Calculated properties

| Compound | System | Method | Remark | Result |
|---|---|---|---|---|
| polar orthorhombic Hf0.5Zr0.5O2 (Pca2₁) with N on 3.12% of anion sites, charge-compensated by vacancies on 1.56% of O sites | (111) film at 0% biaxial strain, one quasi-random Hf16Zr16O61N2 cell | LDA | not checked against measurements | a lattice parameter 5.202 Å; cell length b 5.000 Å; c-axis length 5.032 Å |
| (Li, Si)-codoped GaN in the rocksalt structure (8.33% and 16.7% of cation sites, respectively) | stress-free, one quasi-random Ga36Si8Li4N48 cell | LDA | not checked against measurements | a lattice parameter 4.144 Å |
| Y-doped AlN in the planar-constrained layered hexagonal phase (25% cation substitution, dopants sequentially filling neighboring (0001) planes) | stress-free, Al36Y12N48 cell | PBEsol | not checked against measurements | a lattice parameter 3.590 Å; c-axis length 4.256 Å |
| zinc-blende-type GaN alloyed with Cr at a cation fraction of 8.33% | stress-free, one quasi-random Ga44Cr4N48 cell | LDA | not checked against measurements | a lattice parameter 4.456 Å |